First-principles data

Formula, Symmetry, System, Theory, net reaction energy per atom removed [eV]
LaCl3 (bulk), P63/m, etch reaction LaCl3(s) + 3 Htfac(g) → La(tfac)3(g) + 3 HCl(g) (tfac = trifluoroacetylacetonate), r2SCAN+rVV10, 2.48